Computed values

formula, symmetry, theory, remark, energy of mixing from SbSe2 and SbS2 in the C2/m structure [meV/atom]
SbSeS, Cm, rev-vdW-DF2, doubtful: it includes the strain energy of another functional's geometry, 10.02